First-principles data

compound, system, theory, remark, result
B in place of one Ni atom 3.4 Å below the ferromagnetic Ni(100) surface, -, r2SCAN+rVV10 on rescaled rev-vdW-DF2 geometries, the same calculation in rev-vdW-DF2 missed its lab check on pure metals, "substitution energy of B for Ni (B referenced to gas-phase BH3 minus 3/2 H2, Ni to ferromagnetic bulk Ni) -0.20 eV; energy change on moving the impurity to this site from an equivalent site 5.2 Å below the surface 0.08 eV"
single boron solute atom on a substitutional site 4.6 Å below the (100) surface of tungsten, B moves off-site on relaxation, RPBE on rescaled rev-vdW-DF2 geometries, the same calculation in rev-vdW-DF2 missed its lab check on pure metals, "substitutional impurity formation energy (μ_B set by gaseous BH3 minus 3/2 H2, μ_W by bulk solid W) 2.11 eV"
substitutional Mo at the Sc site 4.9 Å below the Al/Sc-terminated Al3Sc(111) surface, -, r2SCAN+rVV10 on rescaled rev-vdW-DF2 geometries, the same calculation in rev-vdW-DF2 missed its lab check on pure metals, substitution energy of Mo for Sc relative to bulk Mo and bulk Sc 1.44 eV
"Mo_Al in RuAl(100) (Al termination, depth 2.8 Å)", -, rev-vdW-DF2, this method missed its lab check on pure metals, substitution energy of Mo for Al relative to bulk Mo and bulk Al 0.86 eV; energy change on moving the impurity to this site from an equivalent site 5.8 Å below the surface 0.25 eV
Si in place of one Ta atom 0.8 Å below the Si-terminated TaSi2(10-12) surface, Si relaxes off the site, rev-vdW-DF2, this method missed its lab check on pure metals, substitution energy of Si for Ta relative to bulk Si and bulk Ta 2.39 eV; energy change on moving the impurity to this site from an equivalent site 4.2 Å below the surface -1.53 eV
substitutional Ni at the Si site 3.0 Å below the Co/Si-terminated CoSi(100) surface, -, RPBE on rescaled rev-vdW-DF2 geometries, the same calculation in rev-vdW-DF2 missed its lab check on pure metals; the clean slab may be magnetic, substitutional formation energy referenced to ferromagnetic solid Ni and to solid Si 1.54 eV
In on Ta's site in amorphous TaN, mean over sites, PBEsol on r2SCAN geometries, not checked against measurements; a learned potential made the glass, substitutional formation energy referenced to bulk In and bulk Ta 3.49 eV
single gallium solute atom on a substitutional site 4.7 Å below the (111) surface of aluminum, -, BEEF-vdW on rescaled rev-vdW-DF2 geometries, the same calculation in rev-vdW-DF2 missed its lab check on pure metals, "substitutional impurity formation energy (μ_Ga set by gaseous GaH3 minus 3/2 H2, μ_Al by bulk solid Al) -1.19 eV"
substitutional Rh on the W site in amorphous W50Si20N30, "sample mean, one value per site", PBEsol on r2SCAN geometries, not checked against measurements; a learned potential made the glass, substitutional formation energy referenced to bulk Rh and bulk W 0.34 eV
Al on Ni's site in amorphous Ni50Zr50, mean over sites, r²SCAN, not checked against measurements; a learned potential made the glass; only 2 sites gave a value, substitutional formation energy referenced to bulk Al and bulk Ni 0.42 eV
one bromine atom incorporated substitutionally on the tantalum sublattice 3.7 Å beneath the epsilon-TaN(10-11) surface terminated by nitrogen, Br moves off-site on relaxation, RPBE on rescaled rev-vdW-DF2 geometries, "the same calculation in rev-vdW-DF2 missed its lab check on pure metals; metastable, as a structure with a displaced host atom lies over 1 eV lower", "substitution energy of Br for Ta (Br referenced to gas-phase HBr minus ½ H2, Ta to solid Ta) 9.17 eV"
Zn in place of one Ir atom 4.4 Å below the Al/Ir-terminated IrAl(110) surface, -, BEEF-vdW on rescaled rev-vdW-DF2 geometries, the same calculation in rev-vdW-DF2 missed its lab check on pure metals, substitution energy of Zn for Ir relative to bulk Zn and bulk Ir 2.06 eV